Calculated properties

CdUBa2O6 in Fm-3m, no. 225; PBEsol; volumetric mass density 7.535 g/cm3; avg. NN distance r_NN 2.276 Å; a-axis lattice constant 8.598 Å; mean bond length between the Cd site and its 4 nearest neighbours 2.236 Å
LaGa2 in P6/mmm, -1.2% biaxial strain in the (11-20) plane; PBEsol (remark: without LO-TO splitting); maximum zone-center phonon frequency (no LO-TO splitting) 255 cm^-1
Ni2PdMoGe2 in P4mm, no. 99; MACE-MPA-0 (machine-learned potential) (remark: without LO-TO splitting); maximum zone-center phonon frequency (no LO-TO splitting) 262 cm^-1
Ca2NiCd3Ga4 in P-4m2, on the lattice of Ca2NiAu3Ga4; HSE06; calculated electronic band gap 0.00 eV